Calculated properties

compound; symmetry; system; theory; result; lab value
Na2Cu5S5; P63/mmc; -; DFT (r2SCAN); magnetic moment per atom 0.0 Bohr magnetons per atom; -
Ba2NiH6; Cmce; start: r²SCAN; GW (G₀W₀@r2SCAN); calculated band gap 1.8 eV; -
intermetallic YPtPb; #189; -; DFT (PBE); magnetic moment per atom 0.0 Bohr magnetons per atom; -
magnesium hafnium niobium sulfide (Mg3Hf2Nb2S8); #8; -; DFT (r2SCAN); "shear modulus G 70 GPa; modulus of elasticity 170 GPa"; -
intermetallic Li3YBi2; #164; -; DFT (r2SCAN); "shear modulus G 32 GPa; modulus of elasticity 76 GPa"; -
BaCdSiS4; I-4; -; DFT (r2SCAN); volume 26 A^3/atom; -
thallium silver telluride (Tl5Ag9Te6); #149; -; DFT (PBE); "mass per unit volume 7.97 g/cm^3; energy above the lowest-energy combination of other phases 64 meV atom⁻¹; cohesive energy (E_coh) 2.47 eV/atom; DOS at EF 0.19 per eV per atom"; -
Ba2F2O2Pd; #139; -; DFT (r2SCAN); "largest site-resolved magnetic moment 0.09 Bohr magnetons; μ_0M_s 0.02 T; magnitude of the spin polarisation P at the Fermi energy 43 %"; -
cesium copper antimonide (Cs2CuSb); #63; temperature: 300, doping: 20; scattering in proportion to the density of states in r2SCAN with spin-orbit coupling; "thermopower at 300 K for electron doping of 10²⁰ cm⁻³ in the DOS scattering model -126 μV K⁻¹; thermoelectric power for 10²⁰ holes/cm³ at 300 K in the DOS scattering model 158 μV K⁻¹"; -
STeZn2; #115; -; r2SCAN+rVV10; "mass per unit volume 5.13 g/cm^3; energy above the lowest-energy combination of other phases 66 meV atom⁻¹; cohesive energy (E_coh) 2.92 eV/atom"; -
sodium fluoride (NaF); #160; -; DD-r2SCANH; excess of the smallest direct bandgap over the fundamental bandgap at the DD-r2SCANH level 0.00 eV; -
enargite-type Cu3PS4; -; species: O2, start: crystal; DFT (PBE); "energy released on O2 uptake 4.58 eV per molecule; first-step gravimetric O2 capacity 11.4 %"; -
intermetallic Sr4Ca5; #164; -; r2SCAN+rVV10; magnetic moment per atom 0.1 Bohr magnetons per atom; -
potassium indium telluride (KInTe2); #140; -; DFT (r2SCAN); E_form -0.5 eV/atom; -
intermetallic Ta5ReOs4; #166; no spin; DFT (PBE); E_form -0.3 eV/atom; -
eta-MgZn2; P63/mmc; -; DFT (PBE); "mass per unit volume 5.15 g/cm^3; cohesive energy (E_coh) 1.38 eV/atom; DOS at EF 0.26 per eV per atom"; MgZn2 (η', distorted Ni2In (B8_2) type, P21/m): density = 4.34 g/cm³ (density from lattice constants, precipitate in Al-Zn-Mg alloy, electron diffraction)
cesium copper fluoride (CsCuF4); #140; -; DFT (r2SCAN); "energy required to liberate one F2 molecule 0.90 eV per molecule; mass of F2 liberated in step 1 per unit mass of starting material 2.3 %"; -
U3AsP3; Cc; -; DFT (r2SCAN); −ΔE_rxn with H2O(s) 1.84 eV per molecule; -
NaYb2F5; Pbam; -; DFT (r2SCAN); magnetic moment per atom 0.0 Bohr magnetons per atom; -
lithium cobalt fluoride (Li2Co3F12); #1; -; r2SCAN+U; "mass per unit volume 3.90 g/cm^3; energy above the lowest-energy combination of other phases 41 meV atom⁻¹"; -
N2O4S6; #1; -; r2SCAN+D4; volume 18 A^3/atom; -
strontium vanadium oxide (Sr2VO4); #139; -; r2SCAN+U; volume 13 A^3/atom; -
S2SbTl; #14; -; DFT (r2SCAN); "mass per unit volume 5.93 g/cm^3; energy above the lowest-energy combination of other phases 13 meV atom⁻¹; cohesive energy (E_coh) 3.04 eV/atom"; S2SbTl (weissbergite, P-1): density = 6.1 g/cm³ (X-ray)
pilsenite (Bi4Te3); -; -; DFT (PBE); "mass per unit volume 8.09 g/cm^3; energy above the lowest-energy combination of other phases -8 meV atom⁻¹; cohesive energy (E_coh) 2.66 eV/atom; DOS at EF 0.026 per eV per atom"; density = 8.45 g/cm³ (pilsenite)
Fe4Ge2Si2ThY; #123; -; DFT (r2SCAN); E_form -0.5 eV/atom; -
neodymium rhodium thallium boride (NdRh6TlB2); #225; -; the learned potential PET-OMat, at its own relaxed structure and not DFT's; "relaxed volume (MLIP only) 14.97 A^3/atom; MLIP formation energy of the MLIP-relaxed structure -0.412 eV/atom; MLIP E_hull (MLIP-relaxed structure) 26 meV atom⁻¹"; -
layered CoLiO2; #166; -; evGW0 from r2SCAN; minimum direct band gap (evGW0) 3.45 eV; -
B2CrSi2; #58; -; DFT (PBE); "mass per unit volume 4.07 g/cm^3; energy above the lowest-energy combination of other phases 299 meV atom⁻¹; cohesive energy (E_coh) 5.11 eV/atom; DOS at EF 0.35 per eV per atom"; -
intermetallic Cu2MnGa; #225; -; DFT (r2SCAN); volume 13 A^3/atom; -
KGaO2; I-42d; -; DFT (r2SCAN); "mass per unit volume 3.89 g/cm^3; energy above the lowest-energy combination of other phases -139 meV atom⁻¹; cohesive energy (E_coh) 4.39 eV/atom"; KGaO2 (Pbca): density = 3.78 g/cm³
potassium telluride (K2Te7); #148; -; r2SCAN+rVV10; "shear modulus G 10 GPa; modulus of elasticity 26 GPa"; -
intermetallic ThCo2Ga2; #139; -; DFT (r2SCAN); magnetic moment per atom 0.0 Bohr magnetons per atom; -